formula, space group, system, functional, γ_surf [J m⁻²]
In2PtCa(130), #63, -, r2SCAN meta-GGA, 0.9
BiNi2Sc5(001), #140, -, r2SCAN meta-GGA, 0.8
Mg3ZnTe4, Pmn21, (230) surface, r2SCAN meta-GGA, 0.3
Cu2Rh(10-10), #164, -, r2SCAN meta-GGA, 2.0
Ta8Ti(110), #139, -, GGA-PBEsol, 2.5
BiYCaSe4(011), #10, -, r2SCAN meta-GGA, 0.5
InZnSbSe(01-18), #160, -, r2SCAN+rVV10, 0.4
Al4MnGd(102), #51, -, r2SCAN meta-GGA, 1.4